Calculated properties

| compound | symmetry | case | method | remark | result |
|---|---|---|---|---|---|
| CoIr₂Pd₃ | R32 | - | PBEsol | - | D(E) averaged from about 0.2 eV below to about 0.2 eV above EF 1.603 states/eV per atom; spin polarisation near the Fermi level -10.74 %; highest spin magnetic moment among all atomic sites 1.809 Bohr magnetons |
| TiP (titanium phosphide) | Fm-3m | on the lattice of ScP | r2SCAN | - | D(E) averaged from about 0.2 eV below to about 0.2 eV above EF 0.912 states/eV per atom; mean Fermi speed 4.158 10⁵ m/s; shear modulus (VRH average) 52.21 GPa; Young's modulus (Voigt–Reuss–Hill average) 120.4 GPa; elastic modulus C11 123.4 GPa; elastic modulus C12 25.18 GPa |
| Ta₂WGe₂ | P4/mbm | - | WC | - | D(E) averaged from about 0.2 eV below to about 0.2 eV above EF 0.539 states/eV per atom |
| Fe₃GaZn₂ | P4/mmm | - | PBEsol+SOC | doubtful | D(E) averaged from about 0.2 eV below to about 0.2 eV above EF 0.875 states/eV per atom |
| YPt₂B₂C (yttrium platinum borocarbide) | I4/mmm | -2% uniaxial strain along [001] | mBEEF | - | D(E) averaged from about 0.2 eV below to about 0.2 eV above EF 0.318 states/eV per atom |
| NbW₅Mo | Fmm2 | - | MS-B86bl | - | D(E) averaged from about 0.2 eV below to about 0.2 eV above EF 0.413 states/eV per atom |
| Ta₃NbRu₃Co | Amm2 | +3% shear strain between [100] and [001] | PBEsol | doubtful: the average over energy may be far from the value at the Fermi level itself, and can even change the other way | D(E) averaged from about 0.2 eV below to about 0.2 eV above EF 0.927 states/eV per atom |
| BaLa₂Cu | R-3m | - | r2SCAN | - | D(E) averaged from about 0.2 eV below to about 0.2 eV above EF 1.513 states/eV per atom; mean Fermi speed 1.896 10⁵ m/s |
| Mo₂Co | I4/mcm | -1.5% uniaxial strain along [110] | HSE06 | - | D(E) averaged from about 0.2 eV below to about 0.2 eV above EF 0.738 states/eV per atom |
| Nb₃B₄ | Immm | +3% shear strain between [010] and [100] | LDA | - | D(E) averaged from about 0.2 eV below to about 0.2 eV above EF 0.297 states/eV per atom |
| Hf₃CoNi₂Si₃ | P3m1 | +1.5% uniaxial strain along [0001] | MS1 | - | D(E) averaged from about 0.2 eV below to about 0.2 eV above EF 0.574 states/eV per atom |
| TiNbMo₆ | P4/mmm | +3% shear strain between [110] and [001] | r2SCAN | - | D(E) averaged from about 0.2 eV below to about 0.2 eV above EF 0.579 states/eV per atom; elastic strain energy 3.187 meV/atom; shear stress 2.043 GPa |